LiPtAl2 [Fm-3m], compare: mixture / RPBE against the same mixture / RPBE reaction energy for formation from the competing phases -15 meV/atom
KC2N3 [P2/c] / HSE06+D3 / net magnetization 0.00 Bohr magnetons per atom